formula; space group; case; method; remark; atomic volume [A^3/atom]
orthorhombic S₂SeTe₂Zn₅; Imm2; -; MACE-MPA-0 (machine-learned potential); -; 24.5
monoclinic FeNiO₂; C2/m; -; MACE-MPA-0 (machine-learned potential); doubtful; 10.2
Si7Ge3Sn4; R3m; at 1.5 GPa; GGA-PBEsol; -; 23.8
tetragonal lutetium niobate; P-4m2; under an applied pressure of 12 GPa; r2SCAN meta-GGA; -; 10.6
Ge2HfN4; Cc; -; PET-OMat-S (machine-learned potential); -; 12.0
MgCdSSe; P3m1; -; SevenNet-l3i5 (machine-learned potential); -; 26.5
orthorhombic N₂O₃Zr₃; Cmcm; -1% [001] uniaxial strain; PET-OMAD-S (machine-learned potential); -; 14.0
PdWS3Se; P3m1; at 3 GPa; rev-vdW-DF2; -; 17.9